Crystal, Symmetry, System, Method, Wavenumber of the lowest-lying optical phonon at the Brillouin zone centre (negative if imaginary) [cm^-1]
Ni2Ag3, R-3m, on the lattice of Pt2Ag3, EAM (force field), 35.99